{"formula": "chalcopyrite-type zinc silicon diphosphide", "case": "(110)-oriented surface, 5.7 Å slab", "xc": "r2SCAN meta-GGA", "EA [eV]": 5.2}
{"formula": "Li2HCl", "sg": "R-3m", "case": "(10-10) surface, 6.7 Å film", "xc": "PBE+D3(BJ)", "EA [eV]": 1.3}